First-principles data

formula, space group, theory, average volume per atom [Å^3/atom]
cobalt silicide (Co3Si), Pm-3m, r²SCAN, 10.9